Q: What does r2SCAN molecular dynamics give for the recoil ejection of HfF4 from the surface of fluorinated monoclinic HfO2 (001) bearing 7.6 bridge-bonded F/nm², then modified by 0.9/nm² substitutions of 2 F for an O (kick along the outward normal to the group HfF4 as a whole with ligands that it shared with its neighbours, which has 3 Hf-O and 3 F-Hf bonds to the surface and whose Hf lies 1.70 Å below the highest atom, 1.06 nm² cell at 0 K, one trajectory after a recoil of 12.74 eV) (remark: may be off, as the trajectory didn't conserve energy well)?
A: The atomic-sphere magnetic moment of the HfF4 group at t = 16.79 fs is 0.00 Bohr magnetons, the atomic-sphere magnetic moment of the HfF4 group at t = 37.59 fs is 0.00 Bohr magnetons, the atomic-sphere magnetic moment of the HfF4 group at t = 58.58 fs is 0.00 Bohr magnetons, the atomic-sphere magnetic moment of the HfF4 group at t = 85.58 fs is 0.00 Bohr magnetons, the atomic-sphere magnetic moment of the HfF4 group at t = 117.35 fs is 0.00 Bohr magnetons and the atomic-sphere magnetic moment of the HfF4 group at t = 154.68 fs is 0.00 Bohr magnetons.